When Sb2Se2Te (R-3m, #166) (ε_biax = -1% in the (0001) plane) is calculated with PBE+D3(BJ), the lowest zone-centre optic mode frequency (negative when imaginary) is 58.53 cm-1.
When Cd2Hg2SeTe3 (Pmm2, #25) is calculated with SevenNet-0 (machine-learned potential), the lowest zone-centre optic mode frequency (negative when imaginary) is 22.84 cm-1.
When LaFeSe3 (Pm-3m, #221) is calculated with SevenNet-l3i5 (machine-learned potential), the lowest zone-centre optic mode frequency (negative when imaginary) is -104.0 cm-1.
We ran DFT (LDA) on ScAlO3 (scandium aluminate) (Pm-3m, #221) and found that its lowest zone-centre optic mode frequency (negative when imaginary) is -265.8 cm-1.
When Ca2VNbO6 (P4/mmm) is calculated with CHGNet 0.3.0 (machine-learned potential), the lowest zone-centre optic mode frequency (negative when imaginary) is -159.6 cm-1.
When Co3PdMn3 (R3, #146) is calculated with PET-OMat-S (machine-learned potential), the lowest zone-centre optic mode frequency (negative when imaginary) is 140.5 cm-1.
We ran SevenNet-0 (machine-learned potential) on AuAg2Br3 (Cmcm, #63) (remark: doubtful: it relaxed to a cell whose proportions differ from the given one's by over 8%) and found that its lowest zone-centre optic mode frequency (negative when imaginary) is -33.23 cm-1.
We ran SevenNet-l3i5+D3(BJ) (machine-learned potential) on a two-dimensional crystal of AsSbSTe2 and found that its lowest zone-centre optic mode frequency (negative when imaginary) is 51.52 cm-1.